Simulation summary

orthorhombic IrRh2 (Immm)
functional: r2SCAN meta-GGA
cell volume per atom: 13.9 Å³/atom

Y2Co(SO4)2(TeO3)2 (P-1)
functional: r2SCAN+U
cell volume per atom: 14.4 Å³/atom